Computed values

Compound & Case & Method & Remark & NQCC C_Q for ¹⁷O [MHz] \\
\hline
amorphous InGaZnO4 of low density (5.24 g/cm³) & O atom (bonded to 1 In, 1 Ga and 2 Zn; 3.03 Å from the defect) at an O vacancy (charge 0; the missing O was bonded to 1 In, 1 Ga and 2 Zn; nearest metals Ga at 1.5 Å, In at 1.9 Å, Zn at 2.4 Å, Zn at 2.5 Å and Zn at 3.6 Å) & LAK on r²SCAN geometries & such values missed their lab check; a learned potential made the glass & 3.84 \\